OP$_{2}$Zr$_{2}$ (C2/m), -3% biaxial strain in the (100) plane
functional: r2SCAN+SOC
calculated band gap: 0.00 eV